compound; space group; method; theoretical band gap [eV]
Ba2CmSbO6; R-3; HSE; 4.39
C17H11IN6; Cc; HSE; 2.12
RbPtO2; Cmcm; r²SCAN; 0.62
Sr2Ge2S5; P21/c; HSE; 3.12
Pd3Pt3Al2; Pmmm; r²SCAN; 0.00
Na3LaPu2Se6; C2/m; HSE; 1.88
NbFeRuPt; Pmmm; r²SCAN; 0.00
HgInPSe; R3m; HSE; 0.64